formula & symmetry & method & result \\
\hline
K4Bi2O5 & P-1 & r²SCAN & shear modulus 16.8 GPa; modulus of elasticity in tension 42.7 GPa; Poisson's ratio 0.27; ρ$_{calc}$ 4.79 g/cm3; B 30.0 GPa; universal anisotropy index A^U 0.39 \\
C$_{11}$H$_{15}$N$_{3}$O$_{6}$S & P2$_{1}$ & r²SCAN+rVV10 shifted to the HSE06 gap & principal index of refraction at λ = 589 nm with vibration direction 39° from c 1.60; b-axis refractive index at 589 nm 1.70; refractive index for 589 nm light polarised at an angle of 41° to the a-axis 1.81 \\
Co$_{2}$ScGe$_{2}$ & I4/mmm & r²SCAN & shear modulus 75.9 GPa; modulus of elasticity in tension 188 GPa; Poisson's ratio 0.24; ρ$_{calc}$ 7.02 g/cm3; B 120 GPa; universal anisotropy index A^U 0.10 \\
SnCu$_{2}$Y & P6$_{3}$/mmc & r²SCAN & CIELAB lightness L* 73; a* -2; colour coordinate b* -9; CIE 1976 a,b chroma 9 \\